rVV10 gives a vanadium substitutional on chromium in monoclinic CrO<sub>2</sub>F<sub>2</sub> (chromyl fluoride) in P2<sub>1</sub>/c (1 of 8 replaced) (remark: doubtful: this method may have relaxed the cell to another structure than the given one) a substitution energy of -0.32 eV.
r2SCAN predicts that a 2D slab of ZrSe<sub>2</sub>I<sub>2</sub> has an ionisation energy of 6.09 eV.
HSE06 predicts that the Ti<sub>Sn</sub> defect in rock-salt tin telluride (1 of 16 replaced) (remark: doubtful: it includes the strain energy of another functional's geometry) has a substitution energy of -0.32 eV.
r²SCAN+SOC predicts that the neutral V<sub>Pt</sub> defect (5-fold site) in tetragonal Ba<sub>2</sub>Pt<sub>3</sub>AuGa<sub>4</sub> in P-4m2 (30-atom host supercell, chemical potentials taken from the elemental phases) (remark: doubtful: it includes the strain energy of another functional's geometry) has a formation enthalpy of 1.80 eV.
MS-PBEl gives the neutral N<sub>i</sub> defect in orthorhombic TiW<sub>3</sub>N<sub>4</sub> in Imm2 (32-atom host supercell, chemical potentials taken from the elemental phases) (remark: doubtful: it includes the strain energy of another functional's geometry) a formation enthalpy of 4.58 eV.
PBEsol predicts that the As<sub>O</sub> defect (site 6 of 7) in monoclinic Zn<sub>2</sub>SeMoO<sub>7</sub> in P2<sub>1</sub> (1 of 28 replaced) has a M<sub>tot</sub> per cell of 1 μB and a largest atomic spin magnetic moment of 0.347 μB.
PET-OMat-S (machine-learned potential) predicts that the Sb<sub>Te</sub> defect (site 1 of 2) in monoclinic Cd<sub>2</sub>Zn<sub>2</sub>SeTe<sub>3</sub> in C2 (1 of 12 replaced) has a substitution energy of 1.29 eV.
r2SCAN predicts that orthorhombic Nb<sub>3</sub>Mo<sub>13</sub> in Amm2 has a lattice parameter a of 8.990 angstrom, a b-axis length of 6.352 angstrom and a lattice constant c of 8.977 angstrom.